First-principles data

SnSi5 in P2_1/m, biaxially strained by +1% in the (001) plane by WC (remark: doubtful: the gap is so narrow that the bands may be inverted) => electron band mass 0.33 m₀
lithium aluminum disulfide (LiAlS2) in R3m by PBE+D3(BJ) => electron band mass 0.28 m₀
In5BP6 in Cm by DFT (r2SCAN) => electron band mass 0.10 m₀
La2YLuO6 in Pm by DFT (r2SCAN) (remark: doubtful) => electron band mass 0.75 m₀
InGaN2 in P3m1, using the InScN2 cell parameters by DFT (r2SCAN) => electron band mass 0.04 m₀
In3AlP4 in Amm2, +2% uniaxial strain along [010], other dimensions held by DFT (PBE) => electron band mass 0.07 m₀
PZT 50/50 (Pb2ZrTiO6) in Pmm2, biaxially strained by -0.75% in the (001) plane by rev-vdW-DF2 (remark: doubtful) => electron band mass 1.07 m₀
monoclinic hafnium oxide, -1.5% axial strain in the [010] direction by DFT (PBE) => electron band mass 1.77 m₀
yttrium scandate (YScO3) in P6_3/mmc, biaxially strained by +1.5% in the (0001) plane by DFT (PBE) => electron band mass 0.96 m₀
CdZnSe2 in Cm, biaxially strained by -2.4% in the (001) plane by DFT (PBEsol) => electron band mass 0.07 m₀
GaAl6PAs6 in Imm2 by WC (remark: doubtful) => electron band mass 0.35 m₀
Cd2Zn3S5 in R3m, biaxially strained by -3% in the (11-20) plane by DFT (PBEsol) => electron band mass 0.15 m₀
CaZnSeTe in P3m1 by DFT (PBEsol) => electron band mass 0.13 m₀
HgZnS2 in Cm, biaxially strained by +0.8% in the (001) plane by DFT (r2SCAN) => electron band mass 0.11 m₀
In3GaS4, sheet, both in-plane lattice constants changed by -1% by DFT (r2SCAN) => electron band mass 0.32 m₀
dicesium trisulfide (Cs2S3) in Cmc2_1 by TPSS => electron band mass 0.69 m₀
Ba3ZrHf2O9 in P4/mmm, biaxially strained by +1% in the (001) plane by DFT (PBE) => electron band mass 0.51 m₀
BaSnO2 in Cmc2_1 by rVV10 => electron band mass 0.51 m₀
Pb8S3Se5 in Pm, biaxially strained by -0.8% in the (001) plane by mBJ (remark: doubtful) => electron band mass 0.20 m₀
MoW3S8 in Imm2, biaxially strained by -1.6% in the (001) plane by PBE+D3(BJ) (remark: doubtful) => electron band mass 0.50 m₀
ZrTi3O8 in P-4m2, biaxially strained by -3.6% in the (110) plane by rev-vdW-DF2 => electron band mass 0.62 m₀
SnGeSeTe in R3m by DFT (LDA) => electron band mass 0.27 m₀
In3GaP4 in Cm, biaxially strained by -1.5% in the (001) plane by DFT (r2SCAN) => electron band mass 0.10 m₀
LiH2OCl in Cmcm by PBE+D3 => electron band mass 0.47 m₀
Li2NbBiO6 in R-3, +3% axial strain in the [0001] direction by DFT (PBE) => electron band mass 0.71 m₀
BaSrHfZrO6 in Pmmm, +2.25% [001]/[010] shear strain by DFT (PBEsol) (remark: doubtful: the cells may differ in a second way, such as a distortion that only some of them made, so their differences needn't come from the stated change) => electron band mass 0.48 m₀
BaCaRe2H18 in P-3m1, +1.2% axial strain in the [0001] direction by DFT (PBE) => electron band mass 1.56 m₀
silver thioarsenite (Ag3AsS3) in C2/c, -3% [001] uniaxial strain, lateral dimensions fixed by PBE+D3 (remark: doubtful) => electron band mass 0.88 m₀
Hf2Zr3O10 in R-3m by DFT (PBE) => electron band mass 1.05 m₀
bismuth oxide (Bi2O3) in Fd-3m by GLLB-SC => electron band mass 0.62 m₀
PbHgSSe in P3m1 by DFT (LDA) => electron band mass 0.13 m₀
In3AlO6 in R3 by DFT (PBEsol) => electron band mass 0.20 m₀